low-density a-InGaZnO4 (ρ = 5.53 g/cm³), Ga atom (bonded to 4 O; 2.42 Å from the defect) at interstitial H (charge +1; as a hydroxyl; nearest metals Zn at 2.3 Å, Ga at 2.4 Å, Zn at 2.8 Å, Zn at 2.9 Å and Zn at 3.1 Å) by HSE06 on r²SCAN geometries (remark: such values missed their lab check; a learned potential made the glass) -> C_Q(⁷¹Ga) 23.7 MHz